DFT results

Compound & Space group & Case & Theory & Result \\
\hline
Mg$_2$Zn$_2$CdSe$_4$Te & Cm, #8 & R3m-ordered, unlike-pair fraction 40% & r²SCAN & length of lattice vector a 34.82 Å; b-axis lattice constant 4.212 Å; c-axis length 7.286 Å; volumetric mass density 4.581 g/cm3; avg. NN distance r$_{NN}$ 2.534 Å \\
Ag4AlGa3S8 & C2 & - & HSE & length of lattice vector a 8.143 Å; b-axis lattice constant 10.44 Å; c-axis length 8.141 Å; volumetric mass density 4.436 g/cm3; avg. NN distance r$_{NN}$ 2.349 Å; conventional unit cell angle β 90.00 deg \\
Sn$_2$Si$_4$GeC & Pm, #6 & - & r²SCAN & length of lattice vector a 6.726 Å; b-axis lattice constant 3.900 Å; c-axis length 6.793 Å; volumetric mass density 4.316 g/cm3; avg. NN distance r$_{NN}$ 2.205 Å; conventional unit cell angle β 110.3 deg \\
PuGe & Pnma, #62 & biaxial ε$_∥$ = +0.5%, (100) plane & GGA-PBEsol & length of lattice vector a 8.409 Å; b-axis lattice constant 4.002 Å; c-axis length 5.275 Å; volumetric mass density 11.85 g/cm3; avg. NN distance r$_{NN}$ 2.787 Å; minimum first-shell coordination distance d$_{min}$ of Pu 2.946 Å \\